Calculated properties

Ag2AsPN4 (I-4)
functional: DFT (PBEsol)
mean electronic dielectric constant ε_∞: 6.941
orientationally averaged refractive index in the long-wavelength limit: 2.635

Cs2HgSe2 (I4/mmm)
functional: SOGGA11
mean electronic dielectric constant ε_∞: 3.222
orientationally averaged refractive index in the long-wavelength limit: 1.795

BaN6 (Fddd)
functional: DFT (PBEsol)
mean electronic dielectric constant ε_∞: 3.067
orientationally averaged refractive index in the long-wavelength limit: 1.751

KNaIn2Br4 (P2/m)
functional: EV93
mean electronic dielectric constant ε_∞: 3.558
orientationally averaged refractive index in the long-wavelength limit: 1.886

Cd2Mg2SeTe3 (R3m)
functional: r²SCAN+D3(BJ)
mean electronic dielectric constant ε_∞: 5.924
orientationally averaged refractive index in the long-wavelength limit: 2.434

K2TlPO4 (I-42m)
functional: HLE16
mean electronic dielectric constant ε_∞: 2.489
orientationally averaged refractive index in the long-wavelength limit: 1.578
optical anisotropy Δn (n_e − n_o): 0.074

Ba3ZnO4 (R-3c)
functional: r²SCAN+D4
mean electronic dielectric constant ε_∞: 3.986
orientationally averaged refractive index in the long-wavelength limit: 1.997
optical anisotropy Δn (n_e − n_o): -0.036

Li2ThSnSe4 (P2/m), -3% biaxial strain in the (001) plane
functional: DFT (PBEsol)
remark: doubtful
mean electronic dielectric constant ε_∞: 9.978
orientationally averaged refractive index in the long-wavelength limit: 3.159